{"formula": "TiN (100) surface, no adsorbates", "case": "etch step *Ti + *NH2 + HF(g) → *Ti-F + NH3(g) (HF turning NH2 into NH3; once the site has reacted with 2 HF), lateral cell area of 1.16 nm²", "xc": "r²SCAN+rVV10", "length of the Ti–F bond formed in the reaction, in the product geometry [Å]": 2.39}